Calculated properties

Q: What does ωB97X-D3(BJ) give for gaseous MoF4(OH)⁺ (singlet, cation of: tetrafluoro(hydroxo)molybdenum) (remark: a structure keeps a stray imaginary mode)?
A: The Mo–F distance (center to ligand) is 1.785 angstrom, the r(Mo-O) is 1.728 angstrom, the smallest fluorine–molybdenum–fluorine angle is 85 °, the maximum F–Mo–F valence angle is 148 °, the smallest angle between Mo–F and Mo–O bonds at the same Mo atom is 106 ° and the ∠(F–Mo–O)_max is 107 °.

Task: estimate the ωB97X-D3(BJ) result for the transition state of the gas-phase reaction MoOF4 + B(OH)(OSiH3)2 → MoO(OB(OSiH3)2)F3 + HF (singlet path; second reactant: a molecular model of boron's hydroxyl; surface modeled: silica).
Answer: Mo-F distance (breaking bond) 2.18 angstrom, Mayer bond order (MBO) of the Mo–F bond being broken 0.43, H-O distance (breaking bond) 1.16 angstrom, Mayer bond order (MBO) of the H–O bond being broken 0.50, Mo···O separation in the nascent bond 2.07 angstrom and Mayer bond index for the forming Mo-O bond 0.55

Task: estimate the ωB97X-D3(BJ) result for the product complex of the gas-phase ligand exchange MoF5 + AlH3 → MoHF4 + AlH2F (doublet).
Answer: Mo–F distance (bond broken in the reaction) 3.82 angstrom, Mayer bond order of the Mo–F bond broken in the reaction 0.00, Al–H distance (bond broken in the reaction) 2.69 angstrom, Mayer bond order of the Al–H bond broken in the reaction 0.00, Mo–H separation for the bond created by the reaction 1.65 angstrom and Mayer bond order of the Mo–H bond formed in the reaction 0.94

Task: estimate the ωB97X-D3(BJ) result for an intermediate in the gas-phase ligand-exchange reaction MoF6 + AlH3 → MoHF5 + AlH2F (singlet, with both the old and the new bonds).
Answer: Mo–F distance (bond broken in the reaction) 2.20 angstrom, Mayer bond order of the Mo–F bond broken in the reaction 0.33, Al–H distance (bond broken in the reaction) 1.83 angstrom, Mayer bond order of the Al–H bond broken in the reaction 0.24, Mo–H separation for the bond created by the reaction 1.75 angstrom and Mayer bond order of the Mo–H bond formed in the reaction 0.69

Task: estimate the ωB97X-D3(BJ) result for the post-reactive complex for MoOF4 + HOSiH2OSiH2OH → MoO(OSiH2OSiH2OH)F3 + HF (gas phase) (singlet; second reactant: a molecular model of a pair of neighbouring silanols; surface modeled: silica).
Answer: Mo–F distance (bond broken in the reaction) 2.45 angstrom, Mayer bond order of the Mo–F bond broken in the reaction 0.24, H–O distance (bond broken in the reaction) 3.07 angstrom, Mayer bond order of the H–O bond broken in the reaction 0.00, Mo–O separation for the bond created by the reaction 1.85 angstrom and Mayer bond order of the Mo–O bond formed in the reaction 0.95

Task: estimate the ωB97X-D3(BJ) result for the insertion reaction MoO2F2 + SiCl2 → MoO2(SiCl2F)F in the gas phase.
Answer: reacting Mo-F bond length in reactant 1 1.84 angstrom, Mayer's bond order for the reacting molybdenum-fluorine bond in the first-listed reactant 0.82 and Mo Hirshfeld charge (first reactant) 1.10 e

Q: What does ωB97X-D3(BJ) give for gaseous MoF⁺ (quintet, cation of: molybdenum monofluoride)?
A: The r(Mo-F) is 1.833 angstrom.

Task: estimate the ωB97X-D3(BJ) result for the abstraction reaction MoF5 + H → MoF4 + HF in the gas phase.
Answer: reacting Mo-F bond length in reactant 1 1.81 angstrom, Mayer's bond order for the reacting molybdenum-fluorine bond in the first-listed reactant 0.96 and Mo Hirshfeld charge (first reactant) 1.08 e

Task: estimate the ωB97X-D3(BJ) result for the gas-phase protonolysis TS for MoF5 + HI → MoF4I + HF (doublet path).
Answer: Mo-F distance (breaking bond) 2.02 angstrom, Mayer bond order (MBO) of the Mo–F bond being broken 0.55, H-I distance (breaking bond) 1.78 angstrom, Mayer bond order (MBO) of the H–I bond being broken 0.64, Mo···I separation in the nascent bond 2.86 angstrom and Mayer bond index for the forming Mo-I bond 0.69

Task: estimate the ωB97X-V result for the MoOF4 + cyclo-(CH2SiH2CH2SiH2) → MoO(CH2SiH2CH2SiH2F)F3 transition state (gas phase) (singlet path; second reactant: a molecular model of a carbosilane ring of two Si; surface modeled: a low-k organosilicate).
Answer: Mo-F distance (breaking bond) 2.15 angstrom, Mayer bond order (MBO) of the Mo–F bond being broken 0.33, Si-C distance (breaking bond) 2.24 angstrom, Mayer bond order (MBO) of the Si–C bond being broken 0.47, Mo···C separation in the nascent bond 2.25 angstrom and Mayer bond index for the forming Mo-C bond 0.74

Q: What does ωB97X-D3(BJ) give for the reactant adduct in the vapor-phase protolysis step MoOF4 + N2H4 → MoO(NH2NH)F3 + HF (singlet)?
A: The Mo–F distance (bond broken in the reaction) is 1.86 angstrom, the Mayer bond order of the Mo–F bond broken in the reaction is 0.87, the H–N distance (bond broken in the reaction) is 1.02 angstrom, the Mayer bond order of the H–N bond broken in the reaction is 0.99, the Mo–N separation for the bond created by the reaction is 2.39 angstrom and the Mayer bond order of the Mo–N bond formed in the reaction is 0.44.

Task: estimate the ωB97X-D3(BJ) result for gaseous MoFCl4 (name: tetrachlorofluoromolybdenum).
Answer: r(Mo-F) 1.799 angstrom, shortest Mo–Cl bond length (central atom to ligand) 2.208 angstrom, maximum centre-to-ligand Mo–Cl distance 2.284 angstrom, smallest chlorine–molybdenum–chlorine angle 91 °, maximum Cl–Mo–Cl valence angle 177 ° and smallest angle between Mo–Cl and Mo–F bonds at the same Mo atom 88 °

Q: What does ωB97X-D3(BJ) give for the initial adduct of MoF6 with Si(NH2)4 in their gas-phase reaction to form Mo(NHSi(NH2)3)F5 and HF (singlet; second reactant: a molecular model of an amino group; surface modeled: silicon nitride)?
A: The Mo–F distance (bond broken in the reaction) is 1.86 angstrom, the Mayer bond order of the Mo–F bond broken in the reaction is 0.95, the H–N distance (bond broken in the reaction) is 1.02 angstrom, the Mayer bond order of the H–N bond broken in the reaction is 0.92, the Mo–N separation for the bond created by the reaction is 2.24 angstrom and the Mayer bond order of the Mo–N bond formed in the reaction is 0.65.

Q: What does ωB97X-D3(BJ) give for the reactant complex of the gas-phase reaction MoOF4 + SiH3OSiOSiH3 → MoO(SiF(OSiH3)2)F3 (singlet; second reactant: a molecular model of a twofold Si, which is a silylene; surface modeled: silica)?
A: The Mo–F distance (bond broken in the reaction) is 1.89 angstrom, the Mayer bond order of the Mo–F bond broken in the reaction is 0.76, the Mo–Si separation for the bond created by the reaction is 3.36 angstrom, the Mayer bond order of the Mo–Si bond formed in the reaction is 0.03, the Si–F separation for the bond created by the reaction is 2.48 angstrom and the Mayer bond order of the Si–F bond formed in the reaction is 0.10.

Task: estimate the PBE0-D3(BJ) result for gaseous MoO2F.
Answer: bond length between the central Mo atom and the ligand F atom 1.857 angstrom, bond length between the central Mo atom and the ligand O atom 1.671 angstrom, Knizia IAO charge on the central Mo atom 1.58 e and QTAIM charge on the central Mo atom 2.29 e

Q: What does ωB97X-D3(BJ) give for the gas-phase reaction MoOF4 + cyclo[OSiH2OSiH2] → MoO(OSiH2OSiH2F)F3 (second reactant: a molecular model of a siloxane ring of two Si; surface modeled: silica)?
A: The reacting Mo-F bond length in reactant 1 is 1.84 angstrom, the Mayer's bond order for the reacting molybdenum-fluorine bond in the first-listed reactant is 0.90, the Mo Hirshfeld charge (first reactant) is 1.13 e, the length of the reacting Si–O bond in the second reactant is 1.68 angstrom, the Si–O Mayer bond order in the second reactant (reacting bond) is 1.06 and the Hirshfeld atomic charge of Si at the reaction center in reactant 2 is 0.5 e.

Task: estimate the ωB97X-D3(BJ) result for the reactant complex of the gas-phase ligand exchange MoOF4 + AlH3 → MoH(O)F3 + AlH2F (singlet).
Answer: Mo–F distance (bond broken in the reaction) 1.83 angstrom, Mayer bond order of the Mo–F bond broken in the reaction 0.98, Al–H distance (bond broken in the reaction) 1.76 angstrom, Mayer bond order of the Al–H bond broken in the reaction 0.39, Mo–H separation for the bond created by the reaction 1.86 angstrom and Mayer bond order of the Mo–H bond formed in the reaction 0.57

Q: What does ωB97X-D3(BJ) give for the vapor-phase conversion of MoF6 and BH3 into MoHF5 and BH2F by exchange of ligands?
A: The reacting Mo-F bond length in reactant 1 is 1.82 angstrom, the Mayer's bond order for the reacting molybdenum-fluorine bond in the first-listed reactant is 0.97, the Mo Hirshfeld charge (first reactant) is 1.15 e, the length of the reacting B–H bond in the second reactant is 1.20 angstrom, the B–H Mayer bond order in the second reactant (reacting bond) is 0.98 and the q(B) (Hirshfeld, second reactant) is 0.18 e.

Q: What does ωB97X-D3(BJ) give for the gas-phase reaction MoOF4 + cyclo[NHSiH2NHSiH2] → MoO(NHSiH2NHSiH2F)F3 (second reactant: a molecular model of a silazane ring of two Si; surface modeled: silicon nitride)?
A: The reacting Mo-F bond length in reactant 1 is 1.84 angstrom, the Mayer's bond order for the reacting molybdenum-fluorine bond in the first-listed reactant is 0.90 and the Mo Hirshfeld charge (first reactant) is 1.13 e.

Q: What does ωB97X-D3(BJ) give for the complex between the products Mo(NH2NH)F5 and HF of the gas-phase MoF6 + N2H4 protolysis (singlet)?
A: The Mo–F distance (bond broken in the reaction) is 3.72 angstrom, the Mayer bond order of the Mo–F bond broken in the reaction is 0.00, the H–N distance (bond broken in the reaction) is 3.81 angstrom, the Mayer bond order of the H–N bond broken in the reaction is 0.00, the Mo–N separation for the bond created by the reaction is 2.01 angstrom and the Mayer bond order of the Mo–N bond formed in the reaction is 1.67.

Task: estimate the ωB97X-V result for the transition state of the gas-phase reaction MoOF4 + SiH3NHSiH3 → MoO(N(SiH3)2)F3 + HF (singlet path; second reactant: a molecular model of an imide bridge; surface modeled: silicon nitride).
Answer: Mo-F distance (breaking bond) 2.26 angstrom, Mayer bond order (MBO) of the Mo–F bond being broken 0.40, H-N distance (breaking bond) 1.32 angstrom, Mayer bond order (MBO) of the H–N bond being broken 0.36, Mo···N separation in the nascent bond 2.11 angstrom and Mayer bond index for the forming Mo-N bond 0.73

Q: What does ωB97X-D3(BJ) give for the product complex of the gas-phase reaction MoOF4 + Si(CH3)(OSiH3)3 → MoO(CH3)F3 + SiF(OSiH3)3 (singlet; second reactant: a molecular model of a methyl; surface modeled: a low-k organosilicate)?
A: The Mo–F distance (bond broken in the reaction) is 2.61 angstrom, the Mayer bond order of the Mo–F bond broken in the reaction is 0.12, the Si–C distance (bond broken in the reaction) is 4.53 angstrom, the Mayer bond order of the Si–C bond broken in the reaction is 0.00, the Mo–C separation for the bond created by the reaction is 2.12 angstrom and the Mayer bond order of the Mo–C bond formed in the reaction is 1.11.

Q: What does ωB97X-D3(BJ) give for the gas-phase protolysis MoOF4 + N2H4 → MoO(NH2NH)F3 + HF?
A: The reacting Mo-F bond length in reactant 1 is 1.84 angstrom, the Mayer's bond order for the reacting molybdenum-fluorine bond in the first-listed reactant is 0.90, the Mo Hirshfeld charge (first reactant) is 1.13 e, the length of the reacting H–N bond in the second reactant is 1.02 angstrom and the H–N Mayer bond order in the second reactant (reacting bond) is 0.99.

Task: estimate the ωB97X-D3(BJ) result for the TS of the ligand exchange MoOF4(g) + AlH3(g) → MoH(O)F3(g) + AlH2F(g) (singlet path, step 2 of 2).
Answer: Mo–F distance (bond broken in the reaction) 2.33 angstrom, Mayer bond order of the Mo–F bond broken in the reaction 0.21, Al–H distance (bond broken in the reaction) 2.14 angstrom, Mayer bond order of the Al–H bond broken in the reaction 0.12, Mo–H separation for the bond created by the reaction 1.73 angstrom and Mayer bond order of the Mo–H bond formed in the reaction 0.81

Task: estimate the ωB97X-D3(BJ) result for the vapor-phase conversion of MoO2F2 and SiH2Cl2 into MoH(O)2F and SiHCl2F by exchange of ligands.
Answer: reacting Mo-F bond length in reactant 1 1.84 angstrom, Mayer's bond order for the reacting molybdenum-fluorine bond in the first-listed reactant 0.82, Mo Hirshfeld charge (first reactant) 1.10 e, length of the reacting Si–H bond in the second reactant 1.47 angstrom, Si–H Mayer bond order in the second reactant (reacting bond) 0.94 and q(Si) (Hirshfeld, second reactant) 0.35 e

Q: What does ωB97X-D3(BJ) give for gas-phase silyl group transfer between MoF5 and Si2H6 producing Mo(SiH3)F4 and SiH3F?
A: The reacting Mo-F bond length in reactant 1 is 1.81 angstrom, the Mayer's bond order for the reacting molybdenum-fluorine bond in the first-listed reactant is 0.96, the Mo Hirshfeld charge (first reactant) is 1.08 e, the d(Si–Si) of the reacting bond in the second reactant is 2.33 angstrom, the Si-Si Mayer bond order (reacting bond, second reactant) is 0.95 and the Hirshfeld atomic charge of Si at the reaction center in reactant 2 is 0.2 e.

Task: estimate the ωB97X-D3(BJ) result for the gas-phase reaction MoCl5 + SiF(OSiH3)3 → MoCl4F + SiCl(OSiH3)3 (second reactant: a molecular model of a fluoride; surface modeled: silica).
Answer: Mo-F distance (new bond, first product) 1.80 angstrom, BO_Mayer(Mo–F) of the new bond in product 1 0.97, Hirshfeld charge q(Mo) in the first product 0.75 e, new Si–Cl bond length in the second product 2.06 angstrom, BO_Mayer(Si–Cl) of the new bond in product 2 1.12 and net charge on the second product's reaction-site silicon from Hirshfeld population analysis 0.57 e

Task: estimate the ωB97X-D3(BJ) result for the gas-phase reaction MoOF4 + SiH3NHSiH3 → MoO(N(SiH3)2)F3 + HF (second reactant: a molecular model of an imide bridge; surface modeled: silicon nitride).
Answer: reacting Mo-F bond length in reactant 1 1.84 angstrom, Mayer's bond order for the reacting molybdenum-fluorine bond in the first-listed reactant 0.90, Mo Hirshfeld charge (first reactant) 1.13 e, length of the reacting H–N bond in the second reactant 1.01 angstrom and H–N Mayer bond order in the second reactant (reacting bond) 0.91

Q: What does ωB97X-D3(BJ) give for the gas-phase reaction MoF6 + Si(OH)(NH2)3 → Mo(OSi(NH2)3)F5 + HF (second reactant: a molecular model of a silanol on nitride; surface modeled: silicon nitride)?
A: The reacting Mo-F bond length in reactant 1 is 1.82 angstrom, the Mayer's bond order for the reacting molybdenum-fluorine bond in the first-listed reactant is 0.97, the Mo Hirshfeld charge (first reactant) is 1.15 e, the length of the reacting H–O bond in the second reactant is 0.96 angstrom and the H–O Mayer bond order in the second reactant (reacting bond) is 0.94.

Q: What does ωB97X-D3(BJ) give for the gas-phase silylation TS for MoF5 + SiH4 → Mo(SiH3)F4 + HF (doublet path)?
A: The Mo-F distance (breaking bond) is 2.14 angstrom, the Mayer bond order (MBO) of the Mo–F bond being broken is 0.45, the H-Si distance (breaking bond) is 1.79 angstrom, the Mayer bond order (MBO) of the H–Si bond being broken is 0.31, the Mo···Si separation in the nascent bond is 2.69 angstrom and the Mayer bond index for the forming Mo-Si bond is 0.70.

Task: estimate the ωB97X-D3(BJ) result for the gas-phase reaction MoOCl4 + SiF(OSiH3)3 → MoOCl3F + SiCl(OSiH3)3 (second reactant: a molecular model of a fluoride; surface modeled: silica).
Answer: Mo-F distance (new bond, first product) 1.85 angstrom, BO_Mayer(Mo–F) of the new bond in product 1 0.90, Hirshfeld charge q(Mo) in the first product 0.89 e, new Si–Cl bond length in the second product 2.06 angstrom, BO_Mayer(Si–Cl) of the new bond in product 2 1.12 and net charge on the second product's reaction-site silicon from Hirshfeld population analysis 0.57 e

Q: What does ωB97X-D3(BJ) give for gaseous MoF2Cl2 (name: dichlorodifluoromolybdenum)?
A: The Mo–F distance (center to ligand) is 1.839 angstrom, the Mo–Cl distance (center to ligand) is 2.233 angstrom, the Cl–Mo–Cl interatomic angle is 103 °, the smallest angle between Mo–Cl and Mo–F bonds at the same Mo atom is 109 °, the ∠(Cl–Mo–F)_max is 110 ° and the F–Mo–F interatomic angle is 115 °.